DFT results

According to DFT-HSE06, Si-site P neighboring O-site S (P_Si–S_O) in alpha-quartz silicon(IV) oxide (in its lowest form at each charge) (remark: the pair may not be bound; the supercell may bias an open shell's anisotropy; a charge isn't stable at this strain; not checked against measurements) has a transition level above the valence band top at a hydrostatic volume change of +1.5% (+2/+1) of -0.001 eV and a transition level above the valence band top at +2% biaxial strain in the (001) plane (+2/+1) of -0.081 eV.